formula & space group & theory & result \\
\hline
tetragonal Ti2VSi2 & P4/mbm & r²SCAN & absolute value of the nuclear quadrupole coupling constant of vanadium 1.87 MHz; max. NQR freq. (V) 0.402 MHz; EFG Vzz (Si) 1.51 ×10²¹ V/m²; Si-site field-gradient asymmetry parameter 0.95 \\
trigonal BiTiGeO6 & P-31c & r²SCAN & absolute value of the nuclear quadrupole coupling constant of titanium 18.3 MHz; max. NQR freq. (Ti) 3.93 MHz; EFG Vzz (Ge) 1.17 ×10²¹ V/m²; Ge-site field-gradient asymmetry parameter 0.00; absolute value of the nuclear quadrupole coupling constant of germanium 5.54 MHz; max. NQR freq. (Ge) 0.923 MHz \\
tetragonal LaZr2Pd9 & P4/mmm & r²SCAN & absolute value of the nuclear quadrupole coupling constant of zirconium 2.64 MHz; max. NQR freq. (Zr) 0.793 MHz \\
orthorhombic LaHfCo6B4 & Pmmm & r²SCAN & absolute value of the nuclear quadrupole coupling constant of hafnium 326 MHz; max. NQR freq. (Hf) 69.3 MHz \\
HfZrFeGe2 & C2/m & r²SCAN & absolute value of the nuclear quadrupole coupling constant of zirconium 15.5 MHz; max. NQR freq. (Zr) 4.33 MHz; EFG Vzz (Fe) 2.83 ×10²¹ V/m²; Fe-site field-gradient asymmetry parameter 0.48 \\
tetragonal Ta4WGeB2 & I4/mcm & r²SCAN & absolute value of the nuclear quadrupole coupling constant of boron 0.701 MHz; max. NQR freq. (B) 0.351 MHz \\
monoclinic HfTa4Mo & C2/m & r²SCAN & absolute value of the nuclear quadrupole coupling constant of molybdenum 1.78 MHz; max. NQR freq. (Mo) 0.534 MHz \\
ScPd2Al2 & C2/m & r²SCAN & absolute value of the nuclear quadrupole coupling constant of palladium 54.6 MHz; max. NQR freq. (Pd) 14.8 MHz; EFG Vzz (Al) -1.86 ×10²¹ V/m²; Al-site field-gradient asymmetry parameter 0.40; absolute value of the nuclear quadrupole coupling constant of aluminum 6.58 MHz; max. NQR freq. (Al) 1.92 MHz \\
trigonal RbPbLaCl6 & P-31c & r²SCAN+rVV10 & absolute value of the nuclear quadrupole coupling constant of chlorine 7.34 MHz; max. NQR freq. (Cl) 4.21 MHz \\
orthorhombic LaCo2Al10 & Cmcm & r²SCAN & absolute value of the nuclear quadrupole coupling constant of cobalt 8.97 MHz; max. NQR freq. (Co) 1.74 MHz \\
MgPt2Zn & P4/mmm & r²SCAN & absolute value of the nuclear quadrupole coupling constant of zinc 6.75 MHz; max. NQR freq. (Zn) 2.02 MHz \\
CrMn2Co & P4/mmm & r²SCAN & absolute value of the nuclear quadrupole coupling constant of manganese 4.89 MHz; max. NQR freq. (Mn) 1.47 MHz; EFG Vzz (Co) 1.06 ×10²¹ V/m²; Co-site field-gradient asymmetry parameter 0.00; absolute value of the nuclear quadrupole coupling constant of cobalt 10.7 MHz; max. NQR freq. (Co) 2.30 MHz \\
tetragonal CeGdCu2O2Te2 & P4mm & r²SCAN & absolute value of the nuclear quadrupole coupling constant of copper 3.26 MHz; max. NQR freq. (Cu) 1.70 MHz; EFG Vzz (O) -0.94 ×10²¹ V/m²; O-site field-gradient asymmetry parameter 0.33; absolute value of the nuclear quadrupole coupling constant of oxygen 0.579 MHz; max. NQR freq. (O) 0.170 MHz \\
rhombohedral GeAs2Te4 & R-3m & r²SCAN+rVV10 & absolute value of the nuclear quadrupole coupling constant of arsenic 2.13 MHz; max. NQR freq. (As) 1.06 MHz \\
KCuC2 & P42/mmc & r²SCAN & absolute value of the nuclear quadrupole coupling constant of copper 101 MHz; max. NQR freq. (Cu) 50.6 MHz; EFG Vzz (C) -5.30 ×10²¹ V/m²; C-site field-gradient asymmetry parameter 0.05 \\
monoclinic NaTiP2O7 & P2_1/c & r²SCAN+U & absolute value of the nuclear quadrupole coupling constant of titanium 50.1 MHz; max. NQR freq. (Ti) 10.0 MHz \\
rhombohedral Ba2MgAg6Al & R-3m & r²SCAN & absolute value of the nuclear quadrupole coupling constant of aluminum 7.47 MHz; max. NQR freq. (Al) 2.24 MHz \\
RbCa2PuCl8 & P2/m & r²SCAN+U & absolute value of the nuclear quadrupole coupling constant of calcium 1.42 MHz; max. NQR freq. (Ca) 0.295 MHz \\
orthorhombic Hf3Rh2PdGaAl2 & Amm2 & r²SCAN & absolute value of the nuclear quadrupole coupling constant of aluminum 4.95 MHz; max. NQR freq. (Al) 1.43 MHz \\
orthorhombic Ti2CoB2 & Cmmm & r²SCAN & absolute value of the nuclear quadrupole coupling constant of cobalt 36.5 MHz; max. NQR freq. (Co) 7.82 MHz; EFG Vzz (B) -0.13 ×10²¹ V/m²; B-site field-gradient asymmetry parameter 0.92; absolute value of the nuclear quadrupole coupling constant of boron 0.127 MHz; max. NQR freq. (B) 0.072 MHz \\
trigonal Fr3H2Br & P-3m1 & r²SCAN+rVV10 & absolute value of the nuclear quadrupole coupling constant of bromine 15.7 MHz; max. NQR freq. (Br) 7.87 MHz \\
La2Co3RuSi4 & P-4m2 & r²SCAN & absolute value of the nuclear quadrupole coupling constant of ruthenium 23.3 MHz; max. NQR freq. (Ru) 6.99 MHz \\
rhombohedral Sr2Au15In2 & R-3m & r²SCAN & absolute value of the nuclear quadrupole coupling constant of indium 185 MHz; max. NQR freq. (In) 30.9 MHz \\
trigonal Rb2Pt(OH)6 & P-3 & r²SCAN+rVV10 & absolute value of the nuclear quadrupole coupling constant of oxygen 8.07 MHz; max. NQR freq. (O) 2.25 MHz; EFG Vzz (H) 3.63 ×10²¹ V/m²; H-site field-gradient asymmetry parameter 0.10; absolute value of the nuclear quadrupole coupling constant of hydrogen 0.251 MHz; max. NQR freq. (H) 0.195 MHz \\
Rb2MnSnSe4 & Fddd & r²SCAN+rVV10 & absolute value of the nuclear quadrupole coupling constant of manganese 3.74 MHz; max. NQR freq. (Mn) 1.11 MHz; EFG Vzz (Sn) 1.73 ×10²¹ V/m²; Sn-site field-gradient asymmetry parameter 0.48; EFG Vzz (Se) 29.0 ×10²¹ V/m²; Se-site field-gradient asymmetry parameter 0.42 \\
TiV2W & P4/mmm & r²SCAN & absolute value of the nuclear quadrupole coupling constant of vanadium 4.17 MHz; max. NQR freq. (V) 0.818 MHz; EFG Vzz (W) -0.52 ×10²¹ V/m²; W-site field-gradient asymmetry parameter 0.00 \\
trigonal LaCoTeO6 & P312 & r²SCAN+U & absolute value of the nuclear quadrupole coupling constant of cobalt 4.89 MHz; max. NQR freq. (Co) 1.05 MHz; EFG Vzz (Te) 3.82 ×10²¹ V/m²; Te-site field-gradient asymmetry parameter 0.00; EFG Vzz (O) -9.36 ×10²¹ V/m²; O-site field-gradient asymmetry parameter 0.95 \\
tetragonal TlMnBr2Cl & P4/mmm & r²SCAN+U+rVV10 & absolute value of the nuclear quadrupole coupling constant of chlorine 20.6 MHz; max. NQR freq. (Cl) 10.3 MHz \\
tetragonal V2Os2Al & I4/mmm & r²SCAN & absolute value of the nuclear quadrupole coupling constant of aluminum 1.76 MHz; max. NQR freq. (Al) 0.529 MHz \\
monoclinic BaSr2MgCl8 & P2/m & r²SCAN+rVV10 & absolute value of the nuclear quadrupole coupling constant of strontium 21.2 MHz; max. NQR freq. (Sr) 3.53 MHz; EFG Vzz (Mg) 0.38 ×10²¹ V/m²; Mg-site field-gradient asymmetry parameter 0.14; absolute value of the nuclear quadrupole coupling constant of magnesium 1.84 MHz; max. NQR freq. (Mg) 0.549 MHz \\
TmPdZn & Pnma & r²SCAN & absolute value of the nuclear quadrupole coupling constant of zinc 8.32 MHz; max. NQR freq. (Zn) 2.48 MHz \\
monoclinic Sr2ScZrO6 & C2/m & r²SCAN & absolute value of the nuclear quadrupole coupling constant of scandium 3.99 MHz; max. NQR freq. (Sc) 0.854 MHz; EFG Vzz (Zr) -1.98 ×10²¹ V/m²; Zr-site field-gradient asymmetry parameter 0.21; absolute value of the nuclear quadrupole coupling constant of zirconium 8.41 MHz; max. NQR freq. (Zr) 2.50 MHz \\